Simulation summary

Q: What does OFR2 give for TiRbBr3 [P63/mmc, No. 194] ((11-20) plane strained biaxially by -2.4%) (remark: doubtful: the k-mesh, or the interpolation on it, may be too coarse)?
A: The maximum site-projected spin moment is 1.068 Bohr magnetons.